Simulation summary

HSE06 on r2SCAN geometries run on amorphous InGaZnO4 of low density (4.75 g/cm³), O atom (bonded to 1 In and 2 Ga; 2.63 Å from the defect) at an O vacancy (charge 0; the missing O was bonded to 1 In, 2 Ga and 1 Zn; nearest metals Ga at 1.6 Å, In at 2.1 Å, Ga at 2.2 Å, Zn at 2.5 Å and Ga at 2.9 Å) (remark: such values missed their lab check; a learned potential made the glass) finished: electric quadrupole coupling constant C_Q of the O-17 nucleus = 5.53 MHz